Crystal; System; Method; Remark; Spacing between cation layers 1 and 2 (counted from the surface, mean of both faces) [Å]; Spacing between cation layers 2 and 3 (counted from the surface, mean of both faces) [Å]
free-standing α-PbO2-type (Pbcn) TiO2(110) slab with 5 cation layers; indexed on a 4.5 × 5.5 × 4.9 Å cell, bare; r2SCAN+rVV10; not checked against measurements; 3.471; 3.467
freestanding Hf0.5Zr0.5O2 membrane with (101) faces and 5 cation layers, derived from the tetragonal P42/nmc polymorph; indexed on a 3.6 × 3.6 × 5.2 Å cell, Hf and Zr in alternate planes, with 1 × (O added as a peroxide) on each face per 45 Å² cell; r2SCAN+rVV10; not checked against measurements; 2.892; 2.938